ωB97M-V/C-PCM//B3LYP-D4 with no outer waters run on the aqueous equilibrium [Ru(H2O)6]³⁺ + S2O3²⁻ ⇌ [Ru(S2O3)(H2O)5]⁺ + H2O, ligand, in any protonation state: thiosulfate (remark: the same calculation in ωB97M-V/SMD missed its lab check) finished: lg K for complex formation at 25 °C = 37.5
r2SCAN-D4/SMD//B3LYP-D4 with 12 explicit outer waters run on anation of aqueous [InCl(H2O)5]²⁺ by Cl⁻ yielding [InCl2(H2O)4]⁺ + H2O (remark: the same calculation in ωB97M-V/SMD missed its lab check; the method's mean absolute error on like measurements is 1.9 log units) finished: lg K for complex formation at 25 °C = 4.8
ωB97M-V/C-PCM//B3LYP-D4 with no outer waters run on reaction [Pd(H2O)4]²⁺ + SO4²⁻ ⇌ [Pd(SO4)(H2O)3] + H2O in aqueous solution, ligand, in any protonation state: sulfate (remark: the same calculation in ωB97M-V/SMD missed its lab check) finished: lg K for complex formation at 25 °C = 24.3
r2SCAN-D4/SMD//B3LYP-D4 with 12 explicit outer waters run on the aqueous equilibrium [Cu(H2O)4]⁺ + HS⁻ ⇌ [Cu(HS)(H2O)] + 3 H2O, ligand, in any protonation state: sulfide (remark: the same calculation in ωB97M-V/SMD missed its lab check; the method's mean absolute error on like measurements is 1.9 log units) finished: lg K for complex formation at 25 °C = 12.2
ωB97M-V/SMD//B3LYP-D4 with 12 explicit outer waters run on [Mn(H2O)6]²⁺ + C3H4N2 ⇌ [Mn(C3H4N2)(H2O)5]²⁺ + H2O in water, ligand, in any protonation state: pyrazole (remark: this method missed its lab check; the method's mean absolute error on like measurements is 1.8 log units) finished: lg K for complex formation at 25 °C = 2.9, standard reaction Gibbs energy at 25 °C = -16.4 kJ mol⁻¹
PBE0-D3(BJ)/SMD//B3LYP-D4 with no outer waters run on anation of [In(H2O)6]³⁺ by NCS⁻ in aqueous medium to yield [In(NCS)(H2O)5]²⁺ and H2O, ligand, in any protonation state: thiocyanate (remark: the same calculation in ωB97M-V/SMD missed its lab check; the method's mean absolute error on like measurements is 8.8 log units) finished: lg K for complex formation at 25 °C = 10.1
PBE0-D3(BJ)/SMD//B3LYP-D4 with no outer waters run on the aqueous equilibrium [Ru(H2O)6]²⁺ + NH2OH ⇌ [Ru(NH2OH)(H2O)5]²⁺ + H2O, ligand, in any protonation state: hydroxylamine (remark: the same calculation in ωB97M-V/SMD missed its lab check; the method's mean absolute error on like measurements is 8.8 log units) finished: lg K for complex formation at 25 °C = 11.1
LC-ωPBE-D3(BJ)/SMD//B3LYP-D4 with no outer waters run on complexation equilibrium [Ba(H2O)9]²⁺ + C5H7O2⁻ ⇌ [Ba(C5H7O2)(H2O)7]⁺ + 2 H2O in water, ligand, in any protonation state: acetylacetonate (remark: the same calculation in ωB97M-V/SMD missed its lab check; the method's mean absolute error on like measurements is 8.8 log units) finished: lg K for complex formation at 25 °C = 5.8
PBE0-D3(BJ)/SMD//B3LYP-D4 with no outer waters run on conversion of aqueous [Ba(H2O)9]²⁺ to [Ba(H2PO4)(H2O)8]⁺ by uptake of H2PO4⁻ and loss of H2O, ligand, in any protonation state: phosphate (remark: the same calculation in ωB97M-V/SMD missed its lab check; the method's mean absolute error on like measurements is 8.8 log units) finished: lg K for complex formation at 25 °C = 1.4
PBE0-D3(BJ)/SMD//B3LYP-D4 with no outer waters run on formation of the neutral aqueous complex [CdF2(H2O)4] from [CdF(H2O)5]⁺ and F⁻ with release of H2O (remark: the same calculation in ωB97M-V/SMD missed its lab check; the method's mean absolute error on like measurements is 8.8 log units) finished: lg K for complex formation at 25 °C = 9.5
r2SCAN-D4/SMD//B3LYP-D4 with no outer waters run on the aqueous equilibrium [SnCl3(H2O)3]⁺ + Cl⁻ ⇌ [SnCl4(H2O)2] + H2O (remark: the same calculation in ωB97M-V/SMD missed its lab check; the method's mean absolute error on like measurements is 8.8 log units) finished: lg K for complex formation at 25 °C = 13.7
ωB97M-V/SMD//B3LYP-D4 with no outer waters run on anation of [Au(H2O)4]³⁺ by CH2N5⁻ in aqueous medium to yield [Au(CH3N5)(OH)(H2O)2]²⁺ and H2O, ligand, in any protonation state: 5-aminotetrazolate (remark: this method missed its lab check; the method's mean absolute error on like measurements is 8.1 log units) finished: lg K for complex formation at 25 °C = 38.3, standard reaction Gibbs energy at 25 °C = -218.8 kJ mol⁻¹